DFT results

near-interface O vacancy complexed with 2 H atoms at a-Al2O3/β-Ga2O3(-201), β-Ga2O3, d = 3.3 Å from interface 1 by r²SCAN (remark: one site in one model; a metastable level in HSE06; the same calculation in HSE06 missed its lab check) → ε(+1/0) above the β-Ga2O3 valence band maximum 1.75 eV